{"formula": "TiNb4Te2Se6", "sg": "P63/mmc", "xc": "GGA-PBEsol", "volume per atom [Å³/atom]": 20.7}
{"formula": "FeGaGe2", "sg": "C2/m", "xc": "r2SCAN meta-GGA", "volume per atom [Å³/atom]": 16.6}
{"formula": "NbMoMn3P5", "sg": "P63mc", "xc": "r2SCAN+rVV10", "volume per atom [Å³/atom]": 14.2}
{"formula": "ScAlNb2Te6", "sg": "P1", "xc": "r2SCAN+rVV10", "volume per atom [Å³/atom]": 28.4}
{"formula": "AlMo5O9", "sg": "P-3", "xc": "r2SCAN+U", "volume per atom [Å³/atom]": 11.4}
{"formula": "NiCuCd2Zn2", "sg": "P4mm", "xc": "r2SCAN+rVV10", "volume per atom [Å³/atom]": 14.7}
{"formula": "MgTi2CN2", "sg": "P-3m1", "xc": "r2SCAN meta-GGA", "volume per atom [Å³/atom]": 9.9}
{"formula": "Hf2VMn3", "sg": "P63/mmc", "xc": "r2SCAN+rVV10", "volume per atom [Å³/atom]": 15.3}
{"formula": "SrW5Ge3", "sg": "P-1", "xc": "r2SCAN meta-GGA", "volume per atom [Å³/atom]": 19.4}
{"formula": "Co4Pd4SnGe3", "sg": "Amm2", "xc": "r2SCAN meta-GGA", "volume per atom [Å³/atom]": 14.3}
{"formula": "HfCrSn2", "sg": "Pbam", "case": "spin polarisation off", "xc": "r2SCAN meta-GGA", "volume per atom [Å³/atom]": 19.1}
{"formula": "Ca3Mg2As2S2", "sg": "C2/m", "xc": "r2SCAN meta-GGA", "volume per atom [Å³/atom]": 23.8}
{"formula": "Cs2Au2CdBi2", "sg": "C2/m", "xc": "r2SCANh", "volume per atom [Å³/atom]": 46.4}
{"formula": "Sc2AlN3", "sg": "P-3m1", "xc": "r2SCAN meta-GGA", "volume per atom [Å³/atom]": 10.3}
{"formula": "Cr4Ti5Si3O20", "sg": "P1", "xc": "r2SCAN+U", "volume per atom [Å³/atom]": 10.7}
{"formula": "Li2MoTe3", "sg": "C2/m", "xc": "r2SCAN meta-GGA", "volume per atom [Å³/atom]": 23.2}